Computed values

At the r²SCAN level, a Zn atom (bonded to 4 O; 3.04 Å from the defect) at interstitial H (charge -1; as a hydroxyl; nearest metals Zn at 2.5 Å, In at 2.7 Å, In at 2.9 Å, Zn at 3.0 Å and In at 3.4 Å) in InGaZnO4 in a low-density amorphous state at 5.24 g/cm³ (remark: such values missed their lab check; a learned potential made the glass; the structure isn't a minimum in HSE06; it may ionize in a larger cell; metals trap two of the electrons, and in HSE06 such forms are almost never as stable as charge +1) shows a ⁶⁷Zn quadrupole coupling constant (C_Q) of 32.5 MHz and a quadrupolar asymmetry parameter ηQ of 0.79. According to r2SCAN on r2SCAN+rVV10 geometries, one N2 molecule in non-crystalline SiO2 (at one cell's lowest site, centred 3.2 Å from the nearest atom of the undisturbed glass, closest contact N to O 3.16 Å) (remark: not checked against measurements; a learned potential made the glass) has a solution energy (relative to the free gas, negative if bound) of -0.07 eV. According to r2SCAN+rVV10, (cyclopentadienyl)indium adsorbed on amorphous Al2O3 with 7.2 OH per nm² (1.11 nm² cell) (remark: not checked against measurements; one patch of a glass that a learned potential made; the adsorbed molecule has a nearly broken bond; the slab has a lower form) has an energy of molecular adsorption, with negative values meaning bound of -0.97 eV. According to rev-vdW-DF2, the band of the wag of H bonded to two Si (mixed with the rock of SiH2 bonded to Ge and Si; wag of SiH2 bonded to Si; one mode per cell) at the reacting site after the step Si2H6(g) → Si2H5* + H* (at the two atoms of one dimer (bare Si and bare Ge)) on clean Si(001)-2×1 (2.4 nm² cell) (remark: the product may have lower forms) has a harmonic vibrational wavenumber ν̃ of 462 cm⁻¹. According to HSE06 on r2SCAN geometries, sodium interstitial in amorphous In2O3 (charge +1, mean over cells) (remark: not checked against measurements; a learned potential made the glass) has an activation barrier for moving 10 Å from the ground-state site of 2.10 eV. According to LDA on r2SCAN+rVV10 geometries, a free-standing (011) film of 6 cation layers cut from polar orthorhombic (Pca21) Hf0.5Zr0.5O2 (polar axis c, Hf and Zr in alternate planes, bare) (remark: not checked against measurements) has an energy of the parent bulk crystal relative to the bulk monoclinic (P21/c) phase of 43.3 meV per cation. At the B2GP-PLYP-D3(BJ)//ωB97X-D3(BJ) level, the appearance of O⁺ from gaseous SiF3O under electron impact (co-products: SiF3 + 2 e⁻) (remark: not checked against measurements) shows a 0 K thermochemical threshold energy of 18.50 eV. According to r2SCAN+rVV10//rev-vdW-DF2, the reaction Hacac* → acac* + H* on Si-terminated CoSi2(111) (Hacac: acetylacetone (enol), acac: acetylacetonate) (remark: not checked against measurements) has a reaction energy E_rxn, non-interacting separate adsorbates of -0.55 eV. According to ωB97M-V/SMD//B3LYP-D4, the breaking of the Si-O bond in a cluster model of SiO2, Si(OSiH3)(OH)2-OH, on reaction with HF in the aqueous phase (3 further explicit waters, etchant at 1 mol/L, associative path) (remark: this method missed its lab check) has a relative electronic energy of TS3 (Si-O scission, separated reactants set to zero) of -34.6 kJ mol⁻¹ and an electronic energy of the post-reactive complex measured from the reactants at infinite separation of -64.5 kJ mol⁻¹. At the r2SCAN+rVV10 level, the etch step HBr(g) → Br (on 1 Ti) + H (on 1 O) (HBr splitting its H-Br bond, starting over Ti and O) on fluorinated anatase TiO2(001), with 4.7 terminal F per nm² (1.28 nm² cell) (remark: the saddle covers only a later part of the step) shows a zero-point energy correction to the activation barrier, relative to the adsorbed state of -0.04 eV and a change in zero-point energy from the separated reactants to the transition state of -0.01 eV. According to HSE06 on r2SCAN geometries, an O atom (neighbours Ga at 1.86 Å (which has 3 O), Ga at 1.88 Å (4 O), Zn at 1.96 Å (4 O); 2.74 Å from the defect) at an O vacancy holding one H (charge 0; as H on metal; the missing O was bonded to 1 Ga and 3 Zn; nearest metals Zn at 1.4 Å, Ga at 1.8 Å, Ga at 3.2 Å, Zn at 3.4 Å and Ga at 3.6 Å) in amorphous oxide with a metal composition of In:Ga:Zn = 1:3:2 (remark: a learned potential made the glass; this form is never the stable one in HSE06) has a s-projected atomic spin population (PAW sphere) of 0.006 electrons and an atomic p spin population (PAW sphere) of 0.049 electrons. At the HSE level, a scandium-for-indium substitution (Sc_{In}) in cubic indium oxide (on the In site with 6 O neighbours at a mean 2.19 Å, net spin 1 μB at charge +1 and 0 μB at charge 0) (remark: the host also self-traps holes; such energies were too low in their lab check) shows an E_abs for hole photoemission to the valence band from q = +1 (vertical) of 1.31 eV. At the rev-vdW-DF2//r2SCAN+rVV10 level, BuSH adsorbed on Si0.5Ge0.5(100)-(2×1), with one H on each dimer atom (coverage 0.82 per nm², intact) (remark: not checked against measurements; one random arrangement of the alloy) shows an adsorbate binding energy Eb (more negative = stronger binding) of -0.38 eV. According to ωB97M-V/SMD//B3LYP-D4, the aqueous cleavage of the Hf-O bond of Hf(OH)3-OHf(OH)3 (a cluster model of HfO2) by NH2OH (by its O) (3 further explicit waters, etchant at 1 mol/L, a path on which the metal first binds the new group) (remark: this method missed its lab check; includes the metal's uptake of water; the metal may hold too few waters; forms with a further bridge, which can be much lower, were left out) has a G_rel of the reactant complex (RC) at 25 °C, with the infinitely separated reactants set to zero of -95.1 kJ mol⁻¹, a relative Gibbs energy of TS1 (Hf-O bond forming and H transfer, 25 °C, separated reactants taken as zero) of -37.9 kJ mol⁻¹, a ΔG(INT1) at 25 °C relative to separated reactants (scissile bond intact, incoming non-water ligand coordinated to the metal) of -84.4 kJ mol⁻¹, a TS2 free energy referenced to the free reactants (H-transfer step, T = 25 °C) of -69.3 kJ mol⁻¹, a free energy of intermediate 2, with the bond unbroken and a new non-aqua ligand on the metal centre, relative to the isolated reactants at 25 °C of -94.0 kJ mol⁻¹ and a ΔG‡ for Hf-O bond cleavage via TS3 measured from the separated reactants at 25 °C of -36.9 kJ mol⁻¹. According to r²SCAN, Sn solute at the (11-21)[1-100] symmetrical tilt grain boundary in hcp Ru (one solute atom per 0.84 nm²) (remark: only its sign was checked against measurements; the host has moments that may be an artifact) has a Rice-Wang embrittlement energy per solute atom, signed negative for embrittlers and positive for cohesion enhancers, solute not redistributed after cleavage of -2.57 eV and a ΔW_sep (solute at its as-cleaved surface site) of -0.49 J/m². According to DD-r2SCAN, a lead-for-hafnium substitution (Pb_{Hf}) in m-hafnium oxide (net spin 1 μB at charge +1 and 0 μB at charge 0) (remark: the host itself traps this carrier about as well) has a (+1/0) defect level above the top of the valence band of 0.67 eV and a donor ionization energy (+1/0) of 5.91 eV. At the r2SCAN+rVV10 level, the reaction Ga(OH)2* + F* → Ga vacancy + GaF(OH)2(g) at a top Ga atom (originally bonded to 3 F and 2 O) on fluorinated β-Ga2O3(010), with 11.6 F per nm² (1.37 nm² cell) (remark: not checked against measurements; the surface is metastable, as it has a lower form) shows an E_des of the etch product of 5.48 eV. At the r2SCAN with semicore states level, a Zn atom (bonded to 4 O at 1.97 to 2.06 Å) in amorphous oxide with a metal composition of In:Ga:Zn = 1:1:4 (defect-free, quenched sample 2) (remark: such values missed their lab check; a learned potential made the glass) shows a ⁶⁷Zn quadrupole coupling constant (C_Q) of -19.5 MHz. According to ωB97M-V//ωB97X-D3(BJ), the gas-phase ion-pair formation e⁻ + RuCpH → RuH⁺ + Cp⁻ + e⁻ (remark: not checked against measurements; a ground state's spin is unsure) has a 0 K thermochemical threshold energy of 10.19 eV. According to PBE0-D3(BJ), gaseous [Ge(NMe2)2]2 has an electric dipole moment of 0.73 D, a HOMO energy, E_HOMO of -5.59 eV, a theoretical ΔE_HOMO-LUMO of 5.26 eV, a vibrational zero-point energy of 868.2 kJ mol⁻¹, a S⦵(298 K) of 612 J/(mol K) and a harmonic vibrational frequency of the most intense IR band of 2966 cm⁻¹. According to r²SCAN, tetragonal molybdenum monoboride (r2SCAN structure) has an areal ballistic conductance for transport normal to the (001) plane of 0.586 ×10¹⁵ S/m², an areal ballistic conductance for transport normal to the (100) plane of 0.782 ×10¹⁵ S/m², an areal ballistic conductance for transport normal to the (110) plane of 0.762 ×10¹⁵ S/m², an areal ballistic conductance for transport normal to the (101) plane of 0.778 ×10¹⁵ S/m² and an areal ballistic conductance for transport normal to the (111) plane of 0.759 ×10¹⁵ S/m². At the r2SCAN + a Boltzmann size-effect model level, L12 zirconium trialuminide ((001) top surface, current in that plane and perpendicular to [100], single crystal with fully diffuse surfaces) (remark: not checked against measurements; its bulk resistivity comes from a calculation that missed its lab check) shows an electrical resistivity as a 5 nm thin film at 295 K of 18.7 μΩ cm, an electrical resistivity as a 10 nm thin film at 295 K of 14.4 μΩ cm and an electrical resistivity as a 20 nm thin film at 295 K of 12.1 μΩ cm. According to HSE, interstitial H at the interface between SiO2 and Si0.75Ge0.25(001) strained to the Si lattice (1.9 Å into the amorphous SiO2 from interface 2, bonded to 1 O at charge +1, bonded to 1 Si at charge -1) (remark: one site in one model; its depth differs with its charge) has a total spin magnetization in charge state -1 of 0.00 μ_B, a shortest bond length of the H atom, to Si, charge state -1 of 1.526 angstrom and an atomic charge of H in the intrinsic atomic orbital basis, charge state -1 of -0.26 e. According to detailed balance with unit sticking on RPBE//rev-vdW-DF2, AlF adsorbed on Mo(321) (remark: the same calculation in rev-vdW-DF2 missed its lab check on binding energies) has a log10(kd/s⁻¹) for desorption at 200 °C of -13.1, a log10(kd/s⁻¹) for desorption at 300 °C of -8.2 and a log10(kd/s⁻¹) for desorption at 400 °C of -4.7. According to r2SCAN+rVV10//rev-vdW-DF2, the reaction Al(CH3)3* + CuI* → Al(CH3)3I* + Cu* on Al-terminated θ-CuAl2(001) (remark: this method puts whole depositions too far uphill; the surface itself rearranges) has a reaction energy E_rxn, non-interacting separate adsorbates of 0.43 eV. According to r2SCAN + T-matrix and Boltzmann transport, an antimony-for-zinc substitution (Sb_{Zn}) in zinc oxide (charge +3, no free-carrier scattering, 1e20 defects/cm³, averaged over directions) (remark: this method missed its lab check on dopants that give free carriers; the defect's scattering is probably a little low; the change in the bonds probably reaches beyond the atoms calculated) has a κ_lat(200 K) of 31.1 W/(m·K), a κ_lat(400 K) of 18.3 W/(m·K) and a κ_lat(600 K) of 12.9 W/(m·K). At the B2GP-PLYP-D3(BJ)//ωB97X-D3(BJ) level, the gas-phase dissociation FeI2(CO) → FeI(CO) + I (remark: not checked against measurements) shows a 0 K bond dissociation energy of 1.94 eV. At the DD-RSH-CAM level, an yttrium-for-tantalum substitution (Y_{Ta}) in B-tantalum pentoxide shows a distance between Y and its nearest neighbor O in the 0 charge state of 2.07 angstrom, an Y dopant offset from the lattice site at q = 0 of 0.33 angstrom, a distance between Y and its nearest neighbor O in the -1 charge state of 2.11 angstrom, an Y dopant offset from the lattice site at q = -1 of 0.18 angstrom, a distance between Y and its nearest neighbor O in the -2 charge state of 2.09 angstrom and an Y dopant offset from the lattice site at q = -2 of 0.09 angstrom. At the transition-state theory on rev-vdW-DF2//r2SCAN+rVV10 (no better than guessing on published processes) level, the initial uptake of bis(ethylcyclopentadienyl)ruthenium after the inhibitor acetic acid (100 Pa; a layer with a one-molecule gap in each cell wherever it stays, which leaves SiOCH with none) on bare W(110) versus methylated amorphous SiO2 (a model of SiOCH), with 2.8 Si-CH3 and 1.4 OH per nm² (precursor at 10 Pa) (remark: this method missed its lab check on sticking probabilities; first steps on ideal surfaces, not a film's selectivity; one patch of a glass that a learned potential made; the slab may have a lower form; this approach missed its lab check on selectivity; uptake on SiOCH may be too high; uptake on W(110) is rough) shows a log10 of the uptake rate ratio of W(110) to SiOCH at 250 °C of -0.6 and a log10 of the uptake rate ratio of W(110) to SiOCH at 350 °C of -1.3. At the ωB97M-V without VV10//ωB97X-D3(BJ) level, gaseous Ni(OH)2 (name: dihydroxonickel) shows a μ of 0.01 D. At the r2SCAN+rVV10 level, an MFM capacitor at V = 0 (film: Pca21 Hf0.5Zr0.5O2 (111), both electrodes: Ru (0001)) (6 cation planes thick, ordered alloy, hcp Ru strained to fit the film, abrupt single-domain model, polarization counted from cubic fluorite, with 1/2 O removed and 1/2 N added for each outermost cation at its top interface, polarized away from the top interface, at the interface that the polarization points toward) (remark: not checked against measurements) shows a number of contacts from film Hf to electrode Ru, normalized by interface area of 13.3 per nm², a minimum distance between Hf in the film and Ru in the electrode of 2.96 angstrom and an average Hf(film)–Ru(electrode) bond length of 3.28 angstrom. According to r2SCAN on r2SCAN+rVV10 geometries, a C atom (in C3H7Cl2Si; bonded to 3 H and C) of reacted Si(nPr)Cl3 (split into C3H7Cl2Si (on Cu) and Cl (on Cu)) on bare Cu(111) surface (coverage 1.14 per nm²) (remark: other products may be lower) has a Q_Bader of C (ground state) of -0.03 e.